{"formula": "amorphous In-Ga-Zn oxide (In:Ga:Zn = 2:1:3)", "case": "O atom (of a hydroxyl; neighbours Zn at 1.89 Å (which has 4 O), Zn at 2.04 Å (5 O), In at 2.30 Å (6 O); H at 0.970 Å; 0.97 Å from the defect) at interstitial H (charge +1; as a hydroxyl; nearest metals Zn at 2.3 Å, Zn at 2.4 Å, Ga at 2.5 Å, In at 2.9 Å and In at 2.9 Å)", "xc": "r2SCAN with half a core hole", "remark": "such values missed their lab check; a learned potential made the glass", "O K-edge onset energy relative to that of the same atom in the defect-free cell [eV]": 2.52, "O K-edge XAS spectral centroid relative to that of the same atom in the absence of the defect [eV]": 1.53}
{"formula": "4H-SiC", "sg": "P63mc", "case": "Ga on Si's site next to N on C's site, 4H polytype, charge 0, on the Si site with 4 C at 1.89 to 1.90 Å and the C site with 4 Si at 1.88 to 1.90 Å, atom: Ga with 3 C at 1.97 Å and 1 N at 2.09 Å, part of the defect", "xc": "DFT (r2SCAN)", "Ga Bader charge q (ground state) [e]": 1.31}
{"formula": "binding of C₂H₅NO₂ to aqueous [TeO(C₂H₄NO₂)(OH)₄]⁻, giving [TeO₂(C₂H₄NO₂)₂(OH)]⁻ with release of 2 H₂O", "case": "ligand, in any protonation state: glycinate", "xc": "ωB97M-V/SMD//B3LYP-D4 with 12 explicit outer waters plus a DLPNO-CCSD(T) correction found without them", "remark": "not checked against measurements, and ωB97M-V/SMD's mean absolute error on binding constants is 2.5 log units", "log K_eq at 25 °C": -5.9}
{"formula": "oxygen-vacancy–chlorine complex near the interface of amorphous-Al₂O₃-capped monolayer MoS₂", "case": "1.5 Å into the a-Al₂O₃ from interface 1", "xc": "r2SCAN+rVV10", "remark": "one site in one model; includes a wider rearrangement of the stack; a lower structure may be missing; not checked against measurements", "E_b (>0 bound, free Cl atom reference) with E_F at the VBM of ML MoS₂ [eV]": 2.41, "ΔE_b (positive if bound) vs. a free Cl atom, E_F = (E_VBM + E_CBM)/2 of monolayer MoS₂ [eV]": 3.27, "energy to remove the bound Cl as a free atom, with E_F at the CBM of monolayer MoS₂ [eV]": 4.14}
{"formula": "rutile SnO2", "sg": "P42/mnm", "case": "C on O's site, net spin 0 μB at charge +4 and 1 μB at charge +3, in a metastable form at charge +3", "xc": "DFT (r2SCAN)", "remark": "it has rearranged away from the named sites; one charge is never the lowest (negative U); the same atoms are lower as another defect; such energies were too low in their lab check", "vertical optical transition energy for electron ionization at q = +3 [eV]": 1.11, "E_em^vert (h⁺ capture, initial q = +3) [eV]": 0.67}
{"formula": "Sc-doped Pbcn HfO₂ (6.25 cat.% Sc) with compensating O vacancies on 1.56% of O sites", "case": "lattice-matched to the polar phase's (111) plane under +3% biaxial strain, own minimum-energy orientation, cation disorder from a single Hf₃₀Sc₂O₆₃ SQS", "xc": "r2SCAN+rVV10", "mean net Bader charge of Sc [e]": 2.12, "mean net Bader charge of Hf [e]": 2.74, "mean net Bader charge of O [e]": -1.37}
{"formula": "amorphous Ga-Zn oxide (Ga:Zn = 1:1)", "case": "O atom (bonded to 2 Ga and 1 Zn; 3.97 Å from the defect) at an O vacancy holding one H (charge -1; as H on metal; the missing O was bonded to 2 Ga and 1 Zn; nearest metals Ga at 1.2 Å, Ga at 1.8 Å, Zn at 2.1 Å, Ga at 3.4 Å and Ga at 3.7 Å)", "xc": "DFT (r2SCAN)", "remark": "such values missed their lab check; a learned potential made the glass; metals trap two of the electrons", "NQCC C_Q for ¹⁷O [MHz]": 5.72, "EFG asymmetry parameter η": 0.09}
{"formula": "monoclinic gallium sesquioxide", "case": "calcium–chlorine complex (Ca_Ga–Cl_O), charge +2, spin 1, on the Ga site with 4 O at a mean 1.84 Å and the O site with 3 Ga at a mean 1.91 Å, about C1 symmetry, nucleus: O with 3 Ga at 1.89 to 2.04 Å, 5.38 Å from the atom with the most spin", "xc": "hybrid DFT (HSE06)", "principal component of A(¹⁷O) with the smallest absolute value [MHz]": 17.4, "intermediate-magnitude principal value of the ¹⁷O hyperfine tensor [MHz]": 17.7, "oxygen-17 hyperfine interaction tensor eigenvalue farthest from zero [MHz]": -116, "core-polarization contribution to the ¹⁷O isotropic hyperfine coupling constant [MHz]": 38.5}
{"formula": "reaction Ir(EtCp)(chd)* → Ir(cyclo[CH2CHCHCHCHCH])(EtCp)* + H* on Ir(111) precovered with 5.0 O per nm²", "case": "1.61 nm² cell, chd: 1,3-cyclohexadiene", "xc": "harmonic transition-state theory on optB88-vdW//rev-vdW-DF2", "remark": "the same calculation in rev-vdW-DF2 missed its lab check on clean surfaces' barriers; an adsorbed state may be short-lived; may be too fast, as any rise to the separated fragments isn't counted", "log₁₀ of the forward rate constant k_f (s⁻¹) at 200 °C": 8.5, "log₁₀ of the forward rate constant k_f (s⁻¹) at 300 °C": 9.3, "log₁₀ of the forward rate constant k_f (s⁻¹) at 400 °C": 9.8}
{"formula": "β-phase Si₃N₄ (0001) surface with areal densities of 6.0 NH₂/nm² and 6.0 NH/nm²", "case": "band of the Si-N stretch of NH2 bonded to Hf and Si (the lower in wavenumber of 2 such; one mode per cell) at the reacting site after the step N-H* + HfBr4 → N-HfBr3* + HBr, 1.5 nm² per periodic cell", "xc": "rev-vdW-DF2", "remark": "the product may have lower forms", "average length of the bonds undergoing the stretching vibration [Å]": 1.803}
{"formula": "wurtzite gallium mononitride", "case": "aluminum–silicon complex (Al_Ga–Si_Ga), charge +1, Cs symmetry, local vibrational mode: the 3rd highest of 9 found about its light atoms, mainly a stretch of N-Si", "xc": "DFT (r2SCAN)", "remark": "further local modes may be missing; may lie within the host's longitudinal optical band", "harmonic wavenumber ν̃ [cm^-1]": 774, "harmonic frequency with the defect's ²⁸Si replaced by ³⁰Si [cm^-1]": 768, "harmonic vibrational frequency with one ¹⁴N atom 1.78 Å from the defect's Si replaced by ¹⁵N [cm^-1]": 764}
{"formula": "polar Pca2₁ phase of HfO₂ with 12.5 cat.% Sc and compensating vacancies on 3.12% of O sites", "case": "Hf₂₈Sc₄O₆₂ SQS (one configuration), (001) film strained biaxially by +2%, collective polarization reversal with role reversal of polar and spacer layers", "xc": "r2SCAN+rVV10", "remark": "not checked against measurements; the path passes a structure below both polar states", "ΔE_sw (switching barrier) [meV per formula unit]": 33.8}
{"formula": "gaseous RuH2(CO)3", "case": "name: tricarbonyldihydridoruthenium", "xc": "binary-encounter-Bethe (BEB) theory on G0W0 levels//ωB97X-D3(BJ)", "remark": "not checked against measurements", "total ionization cross section at an incident electron energy of 70 eV [Å²]": 15.6, "total ionization cross section at an incident electron energy of 100 eV [Å²]": 15.6, "total ionization cross section at an incident electron energy of 200 eV [Å²]": 13.1, "total ionization cross section at an incident electron energy of 500 eV [Å²]": 8.03, "total ionization cross section at an incident electron energy of 1000 eV [Å²]": 4.96}
{"formula": "BaF₂(111) surface", "case": "reaction Ba(NH3)* + NH3(g) → Ba(NH3)2* at a top Ba atom (originally bonded to 7 F), 1.48 nm² slab cell", "xc": "r2SCAN+rVV10", "remark": "not checked against measurements", "reaction energy of the ligand's uptake [eV]": -0.42}
{"formula": "Cu self-diffusion along the coincidence interface of Cu(111) with O-terminated α-Al2O3(0001)", "case": "coincidence-site match of 13:4 surface cells, θ = 13.9°, Al₂O₃ strain -4.2%, -4.2%", "xc": "RPBE", "remark": "the same calculation in r2SCAN missed its lab check; an idealized interface; may depend on the cell's width; not relaxed in its magnetic state", "activation energy for diffusion along [1̄01] (including any defect formation energy) [eV]": 0.92, "activation energy for diffusion along [12̄1] (including any defect formation energy) [eV]": 0.92, "activation energy in the easiest direction minus the bulk value [eV]": -0.77}
{"formula": "bare Si(100) in the p(2×2) buckled-dimer reconstruction", "case": "surface Si atom (bonded to 3 Si, and to N of the adsorbate; 0.4 Å below the adsorbate-free surface's top heavy atom) beside reacted SiH2(NHtBu)2 (split into C8H21N2Si (on Si) and H (on Si)), 0.42 nm⁻² coverage", "xc": "r2SCAN ΔSCF on r2SCAN+rVV10 geometries", "remark": "its lab check passed, but had no case like this; other products may be lower", "Si 2p3/2 core-level binding energy (CLBE, from the surface's pre-adsorption vacuum level, aligned to one measured peak) [eV]": 104.98, "XPS chemical shift of Si 2p3/2 from the substrate component [eV]": 0.73, "Si 2p3/2 CLS in the initial-state approximation, relative to the substrate peak [eV]": 0.61, "final-state contribution to the Si 2p3/2 core-level shift relative to the substrate peak [eV]": 0.12}